## GaInN2 (space group R-3m)
DFT-PBE results
remark: doubtful
reciprocal of the direction-averaged inverse hole effective mass: 0.616 m0

## Al4PAs3 (space group R3m)
DFT-r2SCAN results
reciprocal of the direction-averaged inverse hole effective mass: 0.304 m0

## rubidium azide (RbN3) (space group P4/mmm)
DFT-PBEsol results
reciprocal of the direction-averaged inverse hole effective mass: 2.097 m0
isotropic shear modulus μ (Hill approximation): 5.61 GPa
Hill-averaged Young's modulus: 15.42 GPa
C11: 33.55 GPa
C12: 6.95 GPa

## GaBNP (space group P3m1), biaxially strained by +3.6% in the (0001) plane
AM05 results
remark: doubtful: the gap is so narrow that the bands may be inverted
reciprocal of the direction-averaged inverse hole effective mass: 0.378 m0

## MgZnO2 (space group P4/mmm), +3% shear deformation between [001] and [100]
PBE+D3(BJ) results
remark: doubtful
reciprocal of the direction-averaged inverse hole effective mass: 0.758 m0

## zincblende gallium monoarsenide, biaxially strained by -1.5% in the (111) plane
r²SCAN+rVV10 results
reciprocal of the direction-averaged inverse hole effective mass: 0.134 m0
E_strained − E_unstrained: 5.725 meV atom⁻¹
average in-plane normal stress (+ tensile, − compressive): -2.788 GPa
lab value: unstrained GaAs (zincblende, F-43m): hole mass = 0.45 m_e

## ScAlN2 (space group R3m), +1.6% strain along [1-100], no Poisson relaxation
DFT-PBEsol results
remark: doubtful
reciprocal of the direction-averaged inverse hole effective mass: 2.130 m0

## CaZn2As2 (space group P-3m1), constrained to the CaZn2P2 lattice
revPBE results
reciprocal of the direction-averaged inverse hole effective mass: 0.170 m0

## HfSiC2 (space group R3m)
GLLB-SC results
reciprocal of the direction-averaged inverse hole effective mass: 1.187 m0

## cubic boron monoarsenide, biaxially strained by -1.5% in the (001) plane
WC results
reciprocal of the direction-averaged inverse hole effective mass: 0.229 m0

## B1 lithium fluoride
DFT-PBEsol results
remark: doubtful
reciprocal of the direction-averaged inverse hole effective mass: 2.291 m0

## AlBPSb (space group P3m1)
DFT (LDA) results
reciprocal of the direction-averaged inverse hole effective mass: 0.278 m0